Computed values

## Pd8Ga2Te in C2/m, #12
r2SCAN meta-GGA results
remark: metallic, and in good metals electrons carry most of the heat
bulk over shear modulus: 4.21
longitudinal sound speed: 4.06 km/s
transverse sound speed: 1.72 km/s
mean sound speed: 1.95 km/s
Debye temperature: 231 K
minimum lattice thermal conductivity: 0.66 W/(m K)

## Mn3Ir in Cmcm, #63
r2SCAN meta-GGA results
remark: metallic, and in good metals electrons carry most of the heat
bulk over shear modulus: 1.81
longitudinal sound speed: 4.77 km/s
transverse sound speed: 2.69 km/s
mean sound speed: 2.99 km/s
Debye temperature: 369 K
minimum lattice thermal conductivity: 0.97 W/(m K)

## C9H10Br2N2O3 in P-1, #2
r²SCAN+rVV10 results
bulk over shear modulus: 2.97
longitudinal sound speed: 2.93 km/s
transverse sound speed: 1.41 km/s
mean sound speed: 1.59 km/s
Debye temperature: 213 K
minimum lattice thermal conductivity: 0.65 W/(m K)

## La2Ag4Al5 in Immm, #71
r2SCAN meta-GGA results
remark: metallic, and in good metals electrons carry most of the heat
bulk over shear modulus: 1.86
longitudinal sound speed: 4.72 km/s
transverse sound speed: 2.64 km/s
mean sound speed: 2.94 km/s
Debye temperature: 316 K
minimum lattice thermal conductivity: 0.73 W/(m K)

## LaInO3 in P2_1/m, #11
r2SCAN meta-GGA results
bulk over shear modulus: 2.15
longitudinal sound speed: 4.91 km/s
transverse sound speed: 2.63 km/s
mean sound speed: 2.94 km/s
Debye temperature: 345 K
minimum lattice thermal conductivity: 0.88 W/(m K)

## TiAu2Zn in Fm-3m, #225
r2SCAN meta-GGA results
remark: metallic, and in good metals electrons carry most of the heat
bulk over shear modulus: 5.45
longitudinal sound speed: 3.82 km/s
transverse sound speed: 1.47 km/s
mean sound speed: 1.66 km/s
Debye temperature: 196 K
minimum lattice thermal conductivity: 0.59 W/(m K)

## BaSr(O2)2 in C2/m, #12
r2SCAN meta-GGA results
bulk over shear modulus: 2.18
longitudinal sound speed: 4.19 km/s
transverse sound speed: 2.24 km/s
mean sound speed: 2.50 km/s
Debye temperature: 298 K
minimum lattice thermal conductivity: 0.77 W/(m K)

## C22H24Cd2N10O12S2 in P-1, #2
r²SCAN+rVV10 results
bulk over shear modulus: 2.57
longitudinal sound speed: 3.16 km/s
transverse sound speed: 1.60 km/s
mean sound speed: 1.79 km/s
Debye temperature: 244 K
minimum lattice thermal conductivity: 0.74 W/(m K)

## Ca3Pt6SiB2 in R-3m, #166
r2SCAN meta-GGA results
remark: metallic, and in good metals electrons carry most of the heat
bulk over shear modulus: 2.15
longitudinal sound speed: 4.57 km/s
transverse sound speed: 2.45 km/s
mean sound speed: 2.74 km/s
Debye temperature: 323 K
minimum lattice thermal conductivity: 0.83 W/(m K)

## Sc3Te3Se in I4_132, #214
r²SCAN+rVV10 results
remark: metallic, and in good metals electrons carry most of the heat
bulk over shear modulus: 1.43
longitudinal sound speed: 4.35 km/s
transverse sound speed: 2.61 km/s
mean sound speed: 2.89 km/s
Debye temperature: 289 K
minimum lattice thermal conductivity: 0.60 W/(m K)

## chalcopyrite MgSnSb2
r²SCAN+rVV10 results
bulk over shear modulus: 2.33
longitudinal sound speed: 3.76 km/s
transverse sound speed: 1.96 km/s
mean sound speed: 2.20 km/s
Debye temperature: 201 K
minimum lattice thermal conductivity: 0.41 W/(m K)

## Zr5AgPb3 in P63/mcm
r2SCAN meta-GGA results
remark: metallic, and in good metals electrons carry most of the heat
bulk over shear modulus: 2.09
longitudinal sound speed: 4.27 km/s
transverse sound speed: 2.31 km/s
mean sound speed: 2.57 km/s
Debye temperature: 272 K
minimum lattice thermal conductivity: 0.62 W/(m K)

## KNb4O5F in P4/mmm, #123
r2SCAN meta-GGA results
remark: metallic, and in good metals electrons carry most of the heat
bulk over shear modulus: 1.67
longitudinal sound speed: 7.05 km/s
transverse sound speed: 4.07 km/s
mean sound speed: 4.51 km/s
Debye temperature: 569 K
minimum lattice thermal conductivity: 1.5 W/(m K)

## MgCu4Ge in F-43m, #216
r2SCAN meta-GGA results
remark: metallic, and in good metals electrons carry most of the heat
bulk over shear modulus: 2.15
longitudinal sound speed: 5.14 km/s
transverse sound speed: 2.75 km/s
mean sound speed: 3.07 km/s
Debye temperature: 384 K
minimum lattice thermal conductivity: 1.0 W/(m K)

## CoPd2S4 in Imma, #74
r2SCAN meta-GGA results
remark: metallic, and in good metals electrons carry most of the heat
bulk over shear modulus: 3.50
longitudinal sound speed: 5.40 km/s
transverse sound speed: 2.46 km/s
mean sound speed: 2.77 km/s
Debye temperature: 322 K
minimum lattice thermal conductivity: 0.88 W/(m K)

## HfNi2Pd in P4/mmm, #123
r2SCAN meta-GGA results
remark: metallic, and in good metals electrons carry most of the heat
bulk over shear modulus: 2.21
longitudinal sound speed: 5.09 km/s
transverse sound speed: 2.71 km/s
mean sound speed: 3.02 km/s
Debye temperature: 376 K
minimum lattice thermal conductivity: 1.0 W/(m K)

## Tl5Nb2S4Br9 in Immm, #71
r²SCAN+rVV10 results
bulk over shear modulus: 2.47
longitudinal sound speed: 2.48 km/s
transverse sound speed: 1.27 km/s
mean sound speed: 1.42 km/s
Debye temperature: 138 K
minimum lattice thermal conductivity: 0.30 W/(m K)

## Fe3PdP8 in P2/m, #10
r2SCAN meta-GGA results
remark: metallic, and in good metals electrons carry most of the heat
bulk over shear modulus: 1.29
longitudinal sound speed: 7.99 km/s
transverse sound speed: 4.94 km/s
mean sound speed: 5.45 km/s
Debye temperature: 682 K
minimum lattice thermal conductivity: 1.8 W/(m K)

## CaAuZn2Al in Imm2
r2SCAN meta-GGA results
remark: metallic, and in good metals electrons carry most of the heat
bulk over shear modulus: 3.32
longitudinal sound speed: 3.90 km/s
transverse sound speed: 1.81 km/s
mean sound speed: 2.04 km/s
Debye temperature: 225 K
minimum lattice thermal conductivity: 0.58 W/(m K)

## BaCaPd2Zn2 in P-3m1
r2SCAN meta-GGA results
remark: metallic, and in good metals electrons carry most of the heat
bulk over shear modulus: 2.77
longitudinal sound speed: 3.61 km/s
transverse sound speed: 1.78 km/s
mean sound speed: 2.00 km/s
Debye temperature: 208 K
minimum lattice thermal conductivity: 0.49 W/(m K)

## MnPtZnGa in I-4m2, #119
r2SCAN meta-GGA results
remark: metallic, and in good metals electrons carry most of the heat
bulk over shear modulus: 2.67
longitudinal sound speed: 4.40 km/s
transverse sound speed: 2.20 km/s
mean sound speed: 2.47 km/s
Debye temperature: 302 K
minimum lattice thermal conductivity: 0.83 W/(m K)

## VO2 in Cc
r²SCAN+U results
bulk over shear modulus: 1.97
longitudinal sound speed: 6.87 km/s
transverse sound speed: 3.77 km/s
mean sound speed: 4.21 km/s
Debye temperature: 558 K
minimum lattice thermal conductivity: 1.6 W/(m K)
lab value: VO2 (semiconducting (low-temperature), P21/c): Debye temperature 750 K (150 to 300 K, calorimetric, heat capacity)

## Li6FeCl8 in I4/mmm, #139
r²SCAN+U results
bulk over shear modulus: 2.72
longitudinal sound speed: 4.42 km/s
transverse sound speed: 2.20 km/s
mean sound speed: 2.46 km/s
Debye temperature: 280 K
minimum lattice thermal conductivity: 0.71 W/(m K)

## PrOs4P12 in Im-3, #204
r2SCAN meta-GGA results
remark: metallic, and in good metals electrons carry most of the heat
bulk over shear modulus: 1.55
longitudinal sound speed: 6.62 km/s
transverse sound speed: 3.90 km/s
mean sound speed: 4.32 km/s
Debye temperature: 514 K
minimum lattice thermal conductivity: 1.3 W/(m K)